DFT results

At the rev-vdW-DF2 level, ZrPd₄Al₃ [No. 166] (remark: doubtful: it includes the strain energy of another functional's geometry) shows a formation energy of -0.8 eV atom⁻¹. According to HISS, ScO₂ [No. 12] has a V/N of 10 Å³ per atom. At the HSE06 level, the neutral Vac_Rh defect (site 3 of 3) in Mo₂IrRh₅ [No. 38] (supercell size: 32 atoms) shows a DOS near E_F (about ±0.4 eV) of 0.573 states/eV per atom. At the r2SCAN level, the neutral Vac_Ge defect (10-fold site) in ordered Hf₀.₂₅Ti₀.₇₅Ge₀.₅Si₁.₅ [No. 5] (supercell size: 36 atoms) shows a mean radial shift ⟨Δr⟩ of the defect's first neighbours (negative if inward) of -0.038 Å and a greatest distance moved by any host atom of 0.100 Å. According to HSE06, Zr substituting for Pd in kotulskite (PdTe) [P63/mmc] (1 in 16) has a DOS near E_F (about ±0.4 eV) of 0.452 states/eV per atom. According to HSE03, the neutral Mg_Hf defect in MgHfAl₂ [No. 123] (supercell size: 32 atoms) has a DOS near E_F (about ±0.4 eV) of 0.298 states/eV per atom. At the MACE-MPA-0 (machine-learned potential) level, a neutral Ge vacancy in FeNi6Ge [P4/mmm] (32-atom cell, from the pure elements) shows an E_f of 2.5 eV. At the r2SCAN level, the (010) surface of K2HgSeTe [P21/m] (9.1 Å film) shows a calculated bandgap of 2.2 eV. At the PBEsol level, the (110) surface of Sc2Ag3Ga2 [Cmmm] (12.0 Å film) shows a DOS near E_F (about ±0.2 eV) of 0.601 states/eV per atom. At the HSE06 level, the (001) surface of ScSbO4 [P21/c] (13.2 Å film) shows a calculated bandgap of 3.9 eV. At the PBEsol level, Y3Sc3AsS5 [Cm] shows a bulk modulus B_0 of 100 GPa. According to r2SCAN, the (001) surface of Rh8Co [I4/mmm] (3.7 Å film) (remark: not the ground state; doubtful) has a work function Φ of 4.8 eV. At the PBEsol level, the Pt_Pd defect (site 2 of 2) in HfFePd₆ [No. 194] (1 of 24 replaced) shows a DOS near E_F (about ±0.4 eV) of 0.619 states/eV per atom, a spin polarisation in the vicinity of the Fermi level of -26.84 %, a total magnetization of the cell of 16.45 Bohr magnetons and a largest on-site spin moment of 3.391 Bohr magnetons. At the PBEsol level, the neutral Gdᵢ defect in Gd₄RhIn [No. 216] (supercell size: 24 atoms) (remark: doubtful: the result may have an error that comes from the set-up or the analysis) shows a greatest distance moved by any host atom of 2.039 Å. According to r2SCAN, the N_O defect (site 2 of 4) in LiBaPO₄ [No. 9] (1 of 24 replaced) has a total magnetization of the cell of 1 Bohr magnetons and a largest on-site spin moment of 0.547 Bohr magnetons. At the PBEsol+DMFT level, Fe₄RhPd₄(110) surface [No. 139] (11.2-Å-thick slab) shows a calculated bandgap of 0.0 eV. According to PBEsol, the Pt_Rh defect (site 2 of 4) in Ca₃Rh₈In [No. 160] (1 of 32 replaced) has an energy of substitution of -1.0 eV. According to r²SCAN+D3(BJ)-ATM, the Mo_Mg defect in post-perovskite MgGeO₃ [No. 63] (1 of 6 replaced) has an energy of substitution of 6.2 eV. At the r2SCAN level, the Ge_As defect in CsKAs₂P [No. 69] (1 of 12 replaced) shows a total magnetization of the cell of 1 Bohr magnetons and a largest on-site spin moment of 0.147 Bohr magnetons. At the HSE06 level, the Al_Ga defect (site 4 of 5) in InGa₅PAs₅ [No. 6] (1 of 10 replaced) shows a calculated largest gap near E_F of 1.362 eV and a calculated occupied-unoccupied gap of 1.362 eV. At the HSE06 level, the S_Se defect in ordered Mg₀.₂₅Hg₀.₇₅Se₀.₅Te₀.₅ [No. 35] (1 of 8 replaced) shows a calculated largest gap near E_F of 0.659 eV and a calculated occupied-unoccupied gap of 0.659 eV. At the HSE06 level, the neutral Vac_S defect (next to 1 Bi and 2 Sb) in a sheet of ordered BiSbS₁.₅Te₁.₅ (supercell size: 20 atoms) shows a valence band maximum below the vacuum level of 5.0 eV. At the r2SCAN level, the (001) surface of IrRh2 [I41/amd] (11.4 Å film) shows an average nearest-neighbour interatomic distance of 2.649 Å, an extent of the slab's atomic coordinates along the surface normal of 9.413 Å and a minimum atomic pair distance r_min of 2.619 Å. According to PBEsol+DMFT, the neutral Pt_Pd defect in Fe₃PtPdNi₃ [No. 99] (supercell size: 32 atoms) has a largest long-lived d-shell local moment in the paramagnetic state of 2.626 Bohr magnetons and a maximum short-time (τ = 0) d-shell moment of 2.824 Bohr magnetons.